First-principles data

Formula  System  Functional  Mean Bader charge on Nb atoms [e]  Mean Bader charge on Hf atoms [e]  Mean Bader charge on Ba atoms [e]  Mean Bader charge on O atoms [e]
Ba/Nb co-doped orthorhombic Pbcn HfO2 with 3.12% Ba and 6.25% Nb on the cation sites  relaxed lattice parameters and positions (zero stress), one Hf29Nb2BaO64 SQS, no configurational averaging  r2SCAN+rVV10  2.89  2.73  1.56  -1.35